{"compound": "HfZr2WF12", "space_group": "R-3m", "system": "+1.5% uniaxial strain along [1-100], other dimensions held", "method": "optB88-vdW", "density of states within about 0.4 eV of the Fermi level [states/eV per atom]": 0.528}
{"compound": "HfNb₃O₈", "space_group": "Immm", "system": "+1.2% (010) biaxial strain", "method": "GGA-PBE", "density of states within about 0.4 eV of the Fermi level [states/eV per atom]": 0.563, "energy relative to the unstrained cell [meV/atom]": 5.229, "mean in-plane stress, positive in tension [GPa]": 5.916}
{"compound": "WMo₃N₂", "space_group": "C2/m", "method": "GGA-PBE", "density of states within about 0.4 eV of the Fermi level [states/eV per atom]": 0.576}
{"compound": "ZnMn₂Se₄", "space_group": "Fd-3m", "method": "revPBE", "density of states within about 0.4 eV of the Fermi level [states/eV per atom]": 0.420, "spin polarisation near the Fermi level [%]": 70.72, "largest spin moment on one atom [μB]": 3.823}
{"compound": "HfZrMo₂N₄", "space_group": "P-6m2", "system": "+1% (0001) biaxial strain", "method": "GGA-PBE", "density of states within about 0.4 eV of the Fermi level [states/eV per atom]": 0.309, "energy relative to the unstrained cell [meV/atom]": 3.712, "mean in-plane stress, positive in tension [GPa]": 5.492}
{"compound": "Ti6CN5", "space_group": "P2/m", "system": "+1.6% biaxial strain in the (001) plane", "method": "GGA-PBEsol", "density of states within about 0.4 eV of the Fermi level [states/eV per atom]": 0.388, "energy relative to the unstrained cell [meV/atom]": 8.618, "mean in-plane stress, positive in tension [GPa]": 9.033}
{"compound": "TaNbC₂", "space_group": "P-6", "system": "+2.4% biaxial strain in (0001), no Poisson relaxation", "method": "r²SCAN", "density of states within about 0.4 eV of the Fermi level [states/eV per atom]": 0.473, "energy relative to the unstrained cell [meV/atom]": 21.53, "mean in-plane stress, positive in tension [GPa]": 11.43}
{"compound": "Ta₂W₂S₇Se", "space_group": "P3m1", "method": "DFT-LDA", "density of states within about 0.4 eV of the Fermi level [states/eV per atom]": 0.326}
{"compound": "Ti₈Mo₄CN₃", "space_group": "P-3m1", "system": "at 4 GPa", "method": "revPBE", "density of states within about 0.4 eV of the Fermi level [states/eV per atom]": 0.871}
{"compound": "Fe₃N₄", "space_group": "Fd-3m", "system": "keeping the Fe₃O₄ lattice", "method": "GGA-PBE", "remark": "doubtful", "density of states within about 0.4 eV of the Fermi level [states/eV per atom]": 0.638, "spin polarisation near the Fermi level [%]": -18.23}
{"compound": "Mn₂CoNi", "space_group": "Pmmm", "system": "+1% (001) biaxial strain", "method": "GGA-PBEsol", "density of states within about 0.4 eV of the Fermi level [states/eV per atom]": 1.280, "largest spin moment on one atom [μB]": 2.116, "energy relative to the unstrained cell [meV/atom]": 3.108, "mean in-plane stress, positive in tension [GPa]": 4.651}
{"compound": "SnGeSe4", "space_group": "P-3m1", "system": "+3% shear strain between [0001] and [1-100]", "method": "RPBE+D3", "density of states within about 0.4 eV of the Fermi level [states/eV per atom]": 0.248}
{"compound": "HfCo₆Ge₆", "space_group": "P6/mmm", "system": "+1% uniaxial strain parallel to [11-20]", "method": "GGA-PBE", "density of states within about 0.4 eV of the Fermi level [states/eV per atom]": 0.682}
{"compound": "TiNb₃O₈", "space_group": "Immm", "system": "at 16 GPa", "method": "revPBE", "density of states within about 0.4 eV of the Fermi level [states/eV per atom]": 0.481}
{"compound": "WMoTa₂S₈", "space_group": "P3m1", "system": "at 3 GPa", "method": "r²SCAN", "density of states within about 0.4 eV of the Fermi level [states/eV per atom]": 0.313}
{"compound": "InBPAs", "space_group": "P3m1", "method": "PBE+SOC", "density of states within about 0.4 eV of the Fermi level [states/eV per atom]": 0.377}
{"compound": "Y₃Ni₆Si₂", "space_group": "Im-3m", "system": "+1.2% uniaxial strain parallel to [111]", "method": "GGA-PBE", "remark": "doubtful: the average over energy may be far from the value at the Fermi level itself, and can even change the other way", "density of states within about 0.4 eV of the Fermi level [states/eV per atom]": 0.768}
{"compound": "CuGaO2", "space_group": "P3m1", "method": "PBE+D3(BJ)", "density of states within about 0.4 eV of the Fermi level [states/eV per atom]": 0.386, "spin polarisation near the Fermi level [%]": -20.64, "largest spin moment on one atom [μB]": 0.288}
{"compound": "HfSn3Se8", "space_group": "Pm-3m", "system": "at 8 GPa", "method": "GGA-PBE", "density of states within about 0.4 eV of the Fermi level [states/eV per atom]": 0.656}
{"compound": "Fe₂CoNi", "space_group": "P4/mmm", "method": "optB88-vdW", "density of states within about 0.4 eV of the Fermi level [states/eV per atom]": 1.229, "spin polarisation near the Fermi level [%]": -11.01, "largest spin moment on one atom [μB]": 2.522}
{"compound": "NbWMo₂S₈", "space_group": "Pmm2", "system": "-1% uniaxial strain parallel to [100]", "method": "GFN1-xTB (tight binding)", "density of states within about 0.4 eV of the Fermi level [states/eV per atom]": 0.290, "energy relative to the unstrained cell [meV/atom]": 0.679, "uniaxial stress, positive in tension [GPa]": -1.432}
{"compound": "Ta₄WTiC₆", "space_group": "C2/m", "system": "-2.4% (100) biaxial strain", "method": "revTPSS", "density of states within about 0.4 eV of the Fermi level [states/eV per atom]": 0.317}
{"compound": "Ge₃HfNb₂O₉", "space_group": "P4mm", "method": "GGA-PBE", "density of states within about 0.4 eV of the Fermi level [states/eV per atom]": 0.244}
{"compound": "HfNiSi₄", "space_group": "P2/c", "system": "at 3 GPa", "method": "GGA-PBEsol", "density of states within about 0.4 eV of the Fermi level [states/eV per atom]": 0.314}
{"compound": "La5Pb3", "space_group": "P63/mcm", "method": "revPBE", "density of states within about 0.4 eV of the Fermi level [states/eV per atom]": 1.056}
{"compound": "Ti₃TaNb₄Ru₈", "space_group": "P4mm", "system": "-0.5% (100) biaxial strain", "method": "r²SCAN", "density of states within about 0.4 eV of the Fermi level [states/eV per atom]": 0.723, "mean in-plane stress, positive in tension [GPa]": -2.031}
{"compound": "NbAl₅", "space_group": "P6₃22", "system": "+1.6% uniaxial strain parallel to [0001]", "method": "GGA-PBE", "remark": "doubtful: the average over energy may be far from the value at the Fermi level itself, and can even change the other way", "density of states within about 0.4 eV of the Fermi level [states/eV per atom]": 0.509}
{"compound": "CdNi₂O₄", "space_group": "Fd-3m", "system": "AFM, alternating (001) planes", "method": "GGA-PBEsol", "density of states within about 0.4 eV of the Fermi level [states/eV per atom]": 0.518, "spin polarisation near the Fermi level [%]": 17.48, "largest spin moment on one atom [μB]": 1.009, "energy relative to the ferromagnetic start [meV per Ni atom]": 0.70}
{"compound": "VPt₃SSe₇", "space_group": "P3m1", "method": "DFT-LDA", "density of states within about 0.4 eV of the Fermi level [states/eV per atom]": 0.387, "spin polarisation near the Fermi level [%]": 52.83, "largest spin moment on one atom [μB]": 1.481}
{"compound": "LiAuSb", "space_group": "P4/nmm", "method": "GGA-PBE", "density of states within about 0.4 eV of the Fermi level [states/eV per atom]": 0.439}
{"compound": "TiIr3O8", "space_group": "C2/m", "method": "vdW-DF", "density of states within about 0.4 eV of the Fermi level [states/eV per atom]": 0.442}
{"compound": "Fe₃Co₂Pd₇", "space_group": "P-4m2", "method": "GGA-PBEsol", "density of states within about 0.4 eV of the Fermi level [states/eV per atom]": 0.822, "spin polarisation near the Fermi level [%]": -54.93, "largest spin moment on one atom [μB]": 3.100}